Computed values

We ran DFT (r2SCAN) on Cu16RuCo (space group C2/m) and found that its net spin moment is 0.12 μB/atom. When Au9MnHf2 (space group P4/mmm) is calculated with DFT (r2SCAN), the net spin moment is 0.40 μB/atom. We ran r²SCAN+D3(BJ) on a free-standing 2D crystal of tolbachite (CuCl2) (space group C2/m) (3L) and found that its net spin moment is 0.33 μB/atom. We ran r²SCAN+rVV10 on a (1 0 0) slab of Ni5Pt2Fe2 (space group C2/m) (12.0 Å thick film) and found that its net spin moment is 1.21 μB/atom. We ran HISS on a (1 0 1) slab of Fe2MnF8 (space group I-42m) (4.3 Å thick film) (remark: not the ground state) and found that its net spin moment is 1.36 μB/atom. We ran DFT (r2SCAN) on Ru3Co3Ni2 (space group Pmm2) and found that its net spin moment is 0.95 μB/atom. We ran hybrid DFT (HSE06) on a (100) film of CaFe2SiP (about 8 Å thick, with Y for the outermost Ca) (remark: doubtful: the cells may differ in a second way, such as a distortion that only some of them made, so their differences needn't come from the stated change) and found that its net spin moment is 0.88 μB/atom. When the (100) surface of ZrCo2P2 (space group I4/mmm) (7.3 Å film) is calculated with hybrid DFT (HSE06), the net spin moment is 0.35 μB/atom.